W<sub>8</sub>Sn<sub>2</sub>Se<sub>13</sub>S<sub>16</sub> in #2; r2SCAN+rVV10; net magnetic moment: 0.00 μB/atom
IrBa<sub>4</sub>O<sub>6</sub> in #167; r2SCAN+rVV10; density: 7.37 g/cm³; energy above competing phases: -12 meV/atom; cohesive energy: 5.51 eV/atom
WZnN<sub>2</sub> in #194; HSE06 hybrid DFT; theoretical least direct gap: 2.39 eV
Ti<sub>6</sub>CaC<sub>3</sub>O<sub>6</sub> in #162; r2SCAN meta-GGA; bulk modulus: 142 GPa
RhPdO<sub>4</sub> in #10; r2SCAN meta-GGA; volume: 10.4 Å³/atom
TiScC<sub>2</sub> in #141; r2SCAN meta-GGA; net magnetic moment: 0.00 μB/atom
Lu<sub>2</sub>Te<sub>3</sub> in #166; HSE06+D3; net magnetic moment: 0.00 μB/atom
Zr<sub>35</sub>La in #187; r2SCAN meta-GGA; density: 6.47 g/cm³; energy above competing phases: 34 meV/atom; cohesive energy: 5.61 eV/atom; states at Fermi level: 0.77 per eV per atom
InTlS<sub>2</sub> in #19; r2SCAN+rVV10; shear modulus: 12 GPa; Young's modulus: 31 GPa
Ba<sub>4</sub>Mn<sub>4</sub>MoO<sub>28</sub>P<sub>7</sub> in #1; r2SCAN+U (remark: the magnetic order is undecided); net magnetic moment: 0.20 μB/atom
Zr<sub>8</sub>O<sub>3</sub>N in #12; r2SCAN meta-GGA; net magnetic moment: 0.00 μB/atom
Mo3Se4 in R-3, (2-1-13) surface; r2SCAN meta-GGA; surface energy: 0.40 J/m2
Ca2Y2Se5 in P-3m1; DD-r2SCANH with spin-orbit coupling; theoretical band gap: 3.01 eV
(0 1 0) CdCs<sub>4</sub>Sb<sub>4</sub>As<sub>10</sub> surface in #5; r2SCAN+rVV10; surface energy: 0.16 J/m2
ZnCuLi<sub>2</sub> in #225; r2SCAN meta-GGA; theoretical band gap: 0.00 eV
ScZnCsSe<sub>3</sub> in #63, arsenic at the selenium position (As<sub>Se</sub>); the study of a defect (r2SCAN, along one configuration coordinate); room-temperature width of the acceptor's emission band: 0.41 eV; defect's Huang-Rhys factor: 24.0